At the r²SCAN level, 3R-CuInO₂ shows a r²SCAN bandgap excluding SOC of 0.68 eV.

At the r²SCAN level, Ti₃Ni₄Sb₄ (I4̄2m) shows a r²SCAN bandgap excluding SOC of 0.72 eV.